formula  space group  method  bulk modulus [GPa]
Cd₂AlBiO₆  R3  DFT (PBEsol)  143
In2GaAl2N5  I-4m2  PET-OMAD-S (machine-learned potential)  165